Calculated properties

1. monoclinic yttrium gallium copper oxide (YGa3Cu4O8) (space group C2/m): SOGGA11 (remark: doubtful: it includes the strain energy of another functional's geometry) mixing energy relative to YCuO2 and GaCuO2 in the P63/mmc structure 82.69 meV/atom